Calculated properties

| formula | system | theory | remark | c-axis optical effective mass of the pure host with the Fermi level rigidly shifted to give the same hole density [m_0] | rigid-band basal-plane (⊥ c) hole optical mass of the dopant-free host at the same carrier concentration [m_0] |
|---|---|---|---|---|---|
| GaAlAs2 (P-4m2) with Zn on 12.5% of the Ga sites (1.4×10²¹ cm⁻³) | ordered alloy, periodic array of neutral dopants, at the undoped r2SCAN lattice, no spin-orbit coupling | DFT (r2SCAN) | the same calculation in HSE06 missed its lab check | 0.510 | 0.510 |
| arsenic-doped 2H-MoS2 (P63/mmc) at a doping level of 5.8×10²⁰ atoms/cm³ (1.56% S-site substitution) | bulk layered structure, periodically repeated neutral impurities, r2SCAN+rVV10 lattice of the pure host, spin-orbit coupling not included | TASK on r2SCAN+rVV10 geometries | the same calculation in HSE06 missed its lab check | 1.05 | 0.727 |